Q: What does PBEsol give for PbSiGe2 (Pmm2, orthorhombic) (-0.75% (001) biaxial strain)?
A: The volume is 25.8 Å³/atom.